Computed values

Task: estimate the rev-vdW-DF2 result for CC(O)CHC(CF$_{3}$)O(ads) on Ru(0001).
Answer: minimum bond length from adsorbed-species carbon to surface ruthenium 1.99 Å, minimum bond length from adsorbed-species oxygen to surface ruthenium 2.15 Å, maximum C-C bond length within the adsorbate 1.53 Å, maximum C-O bond length within the adsorbate 1.37 Å and maximum C-F bond length within the adsorbate 1.36 Å